First-principles data

Calculations on La11Ag4Al9 in #65 with r2SCAN meta-GGA yield an electrons per atom (filled shells, La 5d) of 2.3, a band centre from the Fermi level (filled shells, La 5d) of -1.88 eV, an electrons per atom (filled shells, La 4f) of 0.2, a band centre from the Fermi level (filled shells, La 4f) of -1.18 eV, an electrons per atom (filled shells, Ag 4d) of 9.6 and a band centre from the Fermi level (filled shells, Ag 4d) of -5.64 eV. Calculations on AgSbTe in C2/m with r2SCAN+rVV10 yield an electrons per atom (filled shells, Te 5s) of 1.9, a band centre from the Fermi level (filled shells, Te 5s) of -11.55 eV, an electrons per atom (filled shells, Te 5p) of 4.5 and a band centre from the Fermi level (filled shells, Te 5p) of -3.04 eV. Calculations on Ir2AuBe3 in #123 with r2SCAN meta-GGA yield an electrons per atom (filled shells, Ir 5d) of 8.0, a band centre from the Fermi level (filled shells, Ir 5d) of -3.15 eV, an electrons per atom (filled shells, Au 5d) of 9.5 and a band centre from the Fermi level (filled shells, Au 5d) of -5.31 eV. Calculations on Mg8IrZn2 in #44 with r2SCAN meta-GGA yield an electrons per atom (filled shells, Ir 5d) of 8.8, a band centre from the Fermi level (filled shells, Ir 5d) of -2.20 eV, an electrons per atom (filled shells, Zn 3d) of 10 and a band centre from the Fermi level (filled shells, Zn 3d) of -7.54 eV.